Calculated properties

Calculations on CSi in F-43m (shear plane (110), shear direction [001], remaining stresses zero) with r2SCAN yield a distance between the Si-C neighbours that the load stretches most (at 0% shear strain) of 1.886 Å, a distance between the Si-C neighbours that the load stretches most (at 1.4% shear strain) of 1.894 Å, a distance between the Si-C neighbours that the load stretches most (at 3.5% shear strain) of 1.907 Å, a distance between the Si-C neighbours that the load stretches most (at 7% shear strain) of 1.933 Å, a distance between the Si-C neighbours that the load stretches most (at 10.5% shear strain) of 1.961 Å and a distance between the Si-C neighbours that the load stretches most (at 14% shear strain) of 1.995 Å.